| Compound | Symmetry | Method | Average volume per atom [A^3/atom] |
|---|---|---|---|
| CrAsO₄ (chromium arsenate) | I4₁md | r²SCAN | 9.6 |